DFT results

| Formula | Space group | System | Method | Remark | Result |
|---|---|---|---|---|---|
| ordered PtS$_{1.5}$Te$_{0.5}$ | P3m1, no. 156 | +3% equibiaxial strain in (0001), other strain components zero | HSE06+D3(BJ) | doubtful: it relaxed to a cell whose proportions differ from the given one's by over 8% | wavenumber of the lowest-lying optical phonon at the Brillouin zone centre (negative if imaginary) 43.27 cm-1 |
| YGaInP$_3$ | P6$_3$mc, no. 186 | - | PET-MAD-S 1.6 (machine-learned potential) | - | wavenumber of the lowest-lying optical phonon at the Brillouin zone centre (negative if imaginary) -30.03 cm-1 |
| Tl$_4$As$_3$Bi | P$\bar{4}$3m, no. 215 | - | MACE-MPA-0 (machine-learned potential) | - | wavenumber of the lowest-lying optical phonon at the Brillouin zone centre (negative if imaginary) 12.31 cm-1 |
| chalcopyrite SnCdSb$_2$ | - | - | SG4 | - | wavenumber of the lowest-lying optical phonon at the Brillouin zone centre (negative if imaginary) 27.07 cm-1 |
| ZnO$_2$ | Pa$\bar{3}$, no. 205 | -4.5% (001) biaxial strain | DFT-PBEsol | - | wavenumber of the lowest-lying optical phonon at the Brillouin zone centre (negative if imaginary) 101.7 cm-1; ε$_∞$ (isotropic average) 4.229; directionally averaged long-wavelength refractive index 2.057 |
| Cu$_3$Ba$_2$S$_5$ | Cmmm, no. 65 | - | DFT-PBEsol | - | wavenumber of the lowest-lying optical phonon at the Brillouin zone centre (negative if imaginary) 33.53 cm-1 |
| Zr2Si2TeSe | P4mm | - | DFT-r2SCAN | - | wavenumber of the lowest-lying optical phonon at the Brillouin zone centre (negative if imaginary) 83.62 cm-1 |
| AgCu | Pmmn, no. 59 | - | DFT (LDA) | - | wavenumber of the lowest-lying optical phonon at the Brillouin zone centre (negative if imaginary) 77.70 cm-1 |
| SnCdK$_2$S$_4$ | C2, no. 5 | - | PET-OMAD-S+D3(BJ) (machine-learned potential) | - | wavenumber of the lowest-lying optical phonon at the Brillouin zone centre (negative if imaginary) 51.09 cm-1 |
| AlGa$_3$InAs$_2$Sb$_3$ | Cm, no. 8 | - | DFT-HSE06 | - | wavenumber of the lowest-lying optical phonon at the Brillouin zone centre (negative if imaginary) 44.23 cm-1 |
| LiNbO3-type ZnSnO3 | R3c | +1.5% uniaxial strain along [1-100] | DFT-r2SCAN | - | wavenumber of the lowest-lying optical phonon at the Brillouin zone centre (negative if imaginary) 108.5 cm-1; ε$_∞$ (isotropic average) 4.353; directionally averaged long-wavelength refractive index 2.087 |
| Cs2ScInTe4 | C2 | - | DFT-PBEsol | - | wavenumber of the lowest-lying optical phonon at the Brillouin zone centre (negative if imaginary) 24.99 cm-1; ε$_∞$ (isotropic average) 5.486; directionally averaged long-wavelength refractive index 2.342 |